DFT results

monoclinic MoNbTiN3 in Cm, #8 / PBEsol (remark: without LO-TO splitting) / highest phonon wavenumber at q = 0 (without LO–TO splitting): 632 cm-1
Cs4BaSr3Bi4 in I-42m, -1.6% biaxial strain in the (001) plane / r2SCAN (remark: without LO-TO splitting) / highest phonon wavenumber at q = 0 (without LO–TO splitting): 136 cm-1
AuPd2In3 in P4/mmm / PET-MAD-S 1.6 (machine-learned potential) (remark: without LO-TO splitting) / highest phonon wavenumber at q = 0 (without LO–TO splitting): 150 cm-1
Fe3Al in Fm-3m / SevenNet-0 (machine-learned potential) (remark: without LO-TO splitting) / highest phonon wavenumber at q = 0 (without LO–TO splitting): 335 cm-1
tetragonal RbCsGeCl4 in I4mm, #107, uniaxial strain ε = +2% along [110] / LDA (remark: without LO-TO splitting) / highest phonon wavenumber at q = 0 (without LO–TO splitting): 216 cm-1
tetragonal Sn2GaAg in P4/mmm, #123 / optPBE-vdW (remark: without LO-TO splitting) / highest phonon wavenumber at q = 0 (without LO–TO splitting): 102 cm-1
rhombohedral Zn4CdSe4Te in R3m, #160, P = 0.5 GPa / CHGNet 0.3.0 (machine-learned potential) (remark: without LO-TO splitting) / highest phonon wavenumber at q = 0 (without LO–TO splitting): 192 cm-1
monoclinic MoNa2O2Se2 in C2/c, #15 / PBEsol (remark: without LO-TO splitting) / highest phonon wavenumber at q = 0 (without LO–TO splitting): 885 cm-1
FePd2Cu in P4/mmm, -1.5% uniaxial strain along [001] / EAM (force field) (remark: without LO-TO splitting) / highest phonon wavenumber at q = 0 (without LO–TO splitting): 247 cm-1
tetragonal TlPdMg4 in I422, #97 / HSE06 (remark: without LO-TO splitting) / highest phonon wavenumber at q = 0 (without LO–TO splitting): 253 cm-1
tetragonal IrHf2 in I4/mmm, #139 / optPBE-vdW (remark: without LO-TO splitting) / highest phonon wavenumber at q = 0 (without LO–TO splitting): 173 cm-1
Rb4RuO4 in C2/m / PBEsol (remark: without LO-TO splitting) / highest phonon wavenumber at q = 0 (without LO–TO splitting): 687 cm-1
monoclinic SnCdCu2SSe3 in Cm, #8 / optPBE-vdW (remark: without LO-TO splitting) / highest phonon wavenumber at q = 0 (without LO–TO splitting): 281 cm-1
trigonal Al3InN2As2 in P3m1, #156, using the GaAl3N2As2 cell parameters / PET-OMAD-S (machine-learned potential) (remark: without LO-TO splitting) / highest phonon wavenumber at q = 0 (without LO–TO splitting): 702 cm-1
tetragonal CuCa2O2F2 in I4/mmm, #139 / vdW-DF2 (remark: without LO-TO splitting) / highest phonon wavenumber at q = 0 (without LO–TO splitting): 630 cm-1
Nb2NiSi2 in Immm / PBEsol (remark: without LO-TO splitting) / highest phonon wavenumber at q = 0 (without LO–TO splitting): 489 cm-1